r²SCAN gives La4Ni3Pd (Pmm2) a stiffness matrix element C44 of 28.4 GPa, a stiffness matrix element C55 of 13.0 GPa and a stiffness matrix element C66 of 15.3 GPa. r²SCAN gives Ag3SeF2 (Immm, No. 71) a stiffness matrix element C44 of 2.9 GPa, a stiffness matrix element C55 of 15.3 GPa and a stiffness matrix element C66 of 4.1 GPa. r²SCAN gives PdAu3Sn6 (P3m1, No. 156) a stiffness matrix element C11 of 108 GPa, a stiffness matrix element C12 of 72.6 GPa, a stiffness matrix element C13 of 65.5 GPa, a stiffness matrix element C33 of 123 GPa, a stiffness matrix element C44 of 14.0 GPa and a stiffness matrix element C14 of -0.4 GPa. r2SCAN+rVV10 predicts that C13H8Br3CuN2O (Pc) has a stiffness matrix element C11 of 22.6 GPa, a stiffness matrix element C12 of 13.8 GPa, a stiffness matrix element C13 of 12.3 GPa, a stiffness matrix element C22 of 25.4 GPa, a stiffness matrix element C23 of 11.2 GPa and a stiffness matrix element C33 of 26.0 GPa.